Compound & Symmetry & Case & Method & Remark & Principal ¹¹⁹Sn hyperfine coupling constant of smallest magnitude [MHz] & ¹¹⁹Sn hyperfine A-tensor eigenvalue with the second-largest absolute value [MHz] & Largest-magnitude principal value of the ¹¹⁹Sn hyperfine tensor [MHz] \\
\hline
rutile SnO2 & P42/mnm, No. 136 & platinum at the tin position, charge +1, spin 1/2, about D2h symmetry, nucleus: Sn with 6 O at 2.06 to 2.08 Å, 3.2 Å from the atom with the most spin, mean of 2 alike & HSE06 & the isotropic part lacks core polarization & 23.6 & 24.3 & 25.0 \\
zinc-blende InP & F-43m & Sn on In's site next to a vacancy of P, charge +1, spin 1/2, about Cs symmetry, nucleus: Sn with 3 P at 2.61 Å, part of the defect, 3.85 Å from the atom with the most spin & HSE06 & this charge is never the stable one; the isotropic part lacks core polarization & -5017 & -5022 & -5158 \\